[ωB97M-V//r2SCAN+rVV10] trisilylamine adsorbed on Ge(100)-(2×1), with one Cl on each dimer atom, coverage 0.78 per nm², reacted: split into Si3NH8Cl (with Cl from the surface, unbound) and H (on Ge), 1 Si-H bond opened (remark: not checked against measurements; other products may be lower): adsorption energy of the reacted state relative to the gas-phase molecule (negative if exothermic) = -1.02 eV
[RPBE-D3//r2SCAN+rVV10] EtOH adsorbed on bare tetragonal SrTiO3(001), SrO-ended, coverage 0.83 per nm², reacted: split into C2H5O (on Sr) and H (on O), 1 O-H bond opened (remark: not checked against measurements; the real surface's reconstruction is left out): adsorption energy of the reacted state relative to the gas-phase molecule (negative if exothermic) = -1.56 eV
[rev-vdW-DF2//r2SCAN+rVV10] WCl₅/GaN(101̄0) adsorption system with a bare substrate, coverage 1.01 per nm², reacted: split into WCl4 (on Ga and N) and Cl (on Ga), 1 W-Cl bond opened (remark: not checked against measurements; other products may be lower): adsorption energy of the reacted state relative to the gas-phase molecule (negative if exothermic) = -4.09 eV
[vdW-DF2] ClF₃(ads) on clean Ta(110), coverage 0.81 per nm², reacted: split into Cl (on Ta) and 3 × F (on Ta), 3 Cl-F bonds opened (remark: the same calculation in r2SCAN+rVV10 missed its lab check): adsorption energy of the reacted state relative to the gas-phase molecule (negative if exothermic) = -14.96 eV
[RPBE-D3//r2SCAN+rVV10] adsorption structure of CF₃ on bare, non-hydroxylated m-ZrO₂(1̄11), coverage 0.75 per nm², reacted: split into CF (on O) and 2 × F (on Zr), 2 C-F bonds opened (remark: not checked against measurements; other products may be lower): adsorption energy of the reacted state relative to the gas-phase molecule (negative if exothermic) = -2.51 eV
[rev-vdW-DF2] BCl₃(ads) on clean Ni(100), coverage 1.04 per nm², reacted: split into BCl (on Ni) and 2 × Cl (on Ni), 2 B-Cl bonds opened (remark: the same calculation in r2SCAN+rVV10 missed its lab check; other products may be lower): adsorption energy of the reacted state relative to the gas-phase molecule (negative if exothermic) = -3.73 eV
[RPBE] Cl₂/TiN(111) (Ti-terminated, clean), coverage 1.08 per nm², reacted: split into 2 × Cl (on Ti), 1 Cl-Cl bond opened (remark: the same calculation in r2SCAN+rVV10 missed its lab check; the slab's magnetism is unchecked): adsorption energy of the reacted state relative to the gas-phase molecule (negative if exothermic) = -6.87 eV
[RPBE-D3//r2SCAN+rVV10] acetic acid adsorbed on bare amorphous Al2O3, coverage 0.90 per nm², reacted: split into C2H3O2 (on Al) and H (on O), 1 O-H bond opened (remark: not checked against measurements; one small patch, and a learned potential made the glass; other products may be lower): adsorption energy of the reacted state relative to the gas-phase molecule (negative if exothermic) = -2.11 eV
[HSE06-D3//r2SCAN+rVV10] ZnEt2 adsorbed on bare rutile GeO2(110), coverage 0.93 per nm², reacted: split into ZnC2H5 (on O) and C2H5 (on Ge), 1 Zn-C bond opened (remark: not checked against measurements; depends on the slab's thickness; other products may be lower): adsorption energy of the reacted state relative to the gas-phase molecule (negative if exothermic) = -2.86 eV
[r2SCAN+rVV10] NH2 adsorbed on InP(100)-(2×2), ending in P dimers with one H each, coverage 0.72 per nm², reacted: NH3 (with H from the surface, unbound) (remark: not checked against measurements; other products may be lower): adsorption energy of the reacted state relative to the gas-phase molecule (negative if exothermic) = -2.03 eV
[HSE06-D3//r2SCAN+rVV10] SiH(NMe2)3 adsorbed on fluorinated rutile TiO2(110), with 5.2 terminal F and 5.2 bridging F per nm², coverage 0.87 per nm², reacted: SiC6H19N3F (with F from the surface, unbound), 1 Si-H bond opened and 1 N-H bond formed (remark: not checked against measurements; electrons probably enter the slab's conduction band, so it's sensitive to the cell and method; depends on the slab's thickness; the surface is metastable, as it has a lower form; other products may be lower): adsorption energy of the reacted state relative to the gas-phase molecule (negative if exothermic) = -2.98 eV
[rev-vdW-DF2//r2SCAN+rVV10] HCOOH on the clean wurtzite ZnO(101̄0) surface, coverage 0.75 per nm², reacted: split into CHO2 (on Zn) and H (on O), 1 O-H bond opened (remark: other products may be lower): adsorption energy of the reacted state relative to the gas-phase molecule (negative if exothermic) = -2.10 eV
[HSE06-D3//r2SCAN+rVV10] hexafluorobutadiene adsorbed on Si(100)-(2×1), with one F on each dimer atom, coverage 0.85 per nm², reacted: split into C4F5 (on Si) and F (on Si), 1 C-F bond opened (remark: not checked against measurements; other products may be lower): adsorption energy of the reacted state relative to the gas-phase molecule (negative if exothermic) = -2.62 eV
[HSE06-D3//r2SCAN+rVV10] WCl₅ on the unpassivated (111) face of bixbyite-phase In₂O₃, coverage 0.56 per nm², reacted: split into WCl4 (on In and O) and Cl (on In), 1 W-Cl bond opened (remark: not checked against measurements; other products may be lower): adsorption energy of the reacted state relative to the gas-phase molecule (negative if exothermic) = -3.79 eV
[RPBE-D3//r2SCAN+rVV10] O₂ on amorphous Si₃N₄ bearing F and NH at 4.3 and 4.3 per nm², respectively, coverage 0.86 per nm², reacted: split into O (on N) and O (on Si), 1 O-O bond opened (remark: not checked against measurements; one small patch, and a learned potential made the glass; the surface is metastable, as it has a lower form; other products may be lower): adsorption energy of the reacted state relative to the gas-phase molecule (negative if exothermic) = -0.06 eV
[HSE06-D3//r2SCAN+rVV10] F₂ at the clean hexagonal La₂O₃(0001) surface, coverage 0.83 per nm², reacted: split into 2 × F (on La), 1 F-F bond opened (remark: not checked against measurements): adsorption energy of the reacted state relative to the gas-phase molecule (negative if exothermic) = -5.42 eV
[r2SCAN+rVV10] adsorption structure of CF on bare, non-hydroxylated m-HfO₂(1̄11), coverage 0.76 per nm², reacted: split into C (on Hf and O) and F (on Hf), 1 C-F bond opened (remark: not checked against measurements; other products may be lower): adsorption energy of the reacted state relative to the gas-phase molecule (negative if exothermic) = -3.98 eV
[r2SCAN+rVV10] O₃(ads) on clean Cu(110), coverage 0.93 per nm², reacted: split into 3 × O (on Cu), 2 O-O bonds opened (remark: this method missed its lab check; other products may be lower): adsorption energy of the reacted state relative to the gas-phase molecule (negative if exothermic) = -7.77 eV
[HSE06-D3//r2SCAN+rVV10] SiH₂I₂ adsorbate on bixbyite Y₂O₃(111) bearing 3.1 bridging F per nm² from fluorination, coverage 0.52 per nm², reacted: split into SiH2I (on O and Y) and I (on Y), 1 I-Si bond opened (remark: not checked against measurements; other products may be lower): adsorption energy of the reacted state relative to the gas-phase molecule (negative if exothermic) = -3.68 eV
[RPBE-D3//r2SCAN+rVV10] Sn(NMe2)4 adsorbed on fluorinated rutile SnO2(110), with 4.7 terminal F and 4.7 bridging F per nm², coverage 0.78 per nm², reacted: its Sn on 2 F, rearranged, and in the adsorbate 1 Sn-N bond opened and 1 N-N bond formed (remark: not checked against measurements; electrons probably enter the slab's conduction band, so it's sensitive to the cell and method; depends on the slab's thickness; other products may be lower): adsorption energy of the reacted state relative to the gas-phase molecule (negative if exothermic) = -2.44 eV
[r2SCAN+rVV10] GaAs(110) with one OH on each top Ga and one H on each top As, with adsorbed CO, coverage 0.74 per nm², reacted: CHO2 (with OH from the surface, on Ga) (remark: not checked against measurements; the surface is metastable, as it has a lower form; other products may be lower): adsorption energy of the reacted state relative to the gas-phase molecule (negative if exothermic) = -1.15 eV
[rev-vdW-DF2] enol Hhfac adsorbed on bare Ti(0001), coverage 0.84 per nm², reacted: split into C5HO2F4 (on Ti), 2 × F (on Ti) and H (on Ti), 1 O-H and 2 C-F bonds opened (remark: the same calculation in r2SCAN+rVV10 missed its lab check; the program warned about an electronic state; other products may be lower): adsorption energy of the reacted state relative to the gas-phase molecule (negative if exothermic) = -11.35 eV
[rev-vdW-DF2//r2SCAN+rVV10] SiHMe3 adsorbed on Si0.5Ge0.5(100), with OH on each dimer's Si and H on its Ge, on alternate sides of the row, coverage 0.82 per nm², reacted: split into SiC3H10O (with OH from the surface, unbound) and H (on Si), 1 Si-H bond opened (remark: not checked against measurements; one random arrangement of the alloy; other products may be lower): adsorption energy of the reacted state relative to the gas-phase molecule (negative if exothermic) = -0.72 eV
[ωB97M-V//r2SCAN+rVV10] SiH₂Cl₂ adsorbed on AlN(0001) with 3/4 ML F (three F per four top Al atoms), coverage 1.00 per nm², reacted: split into SiH2Cl (on Al and F) and Cl (on Al), 1 Si-Cl bond opened (remark: not checked against measurements; the slab has an unscreened polarization field; other products may be lower): adsorption energy of the reacted state relative to the gas-phase molecule (negative if exothermic) = -2.01 eV